Crystal & Space group & Theory & Result \\
\hline
rhombohedral K₂YGaCl₆ & R3, #146 & r²SCAN+rVV10 & average Bader charge of K 0.88 e; average Bader charge of Y 2.17 e; average Bader charge of Ga 0.77 e; average Bader charge of Cl -0.78 e \\
tetragonal Sc₂FePd₉ & P4/mmm, #123 & r²SCAN & average Bader charge of Sc 1.66 e; average Bader charge of Fe 0.84 e; average Bader charge of Pd -0.46 e \\
monoclinic Tl₄VF₇ & C2/m, #12 & r²SCAN+U & average Bader charge of Tl 0.84 e; average Bader charge of V 2.11 e; average Bader charge of F -0.78 e \\
hexagonal In₅Sb & P6̄2m, #189 & r²SCAN & average Bader charge of In 0.09 e; average Bader charge of Sb -0.45 e \\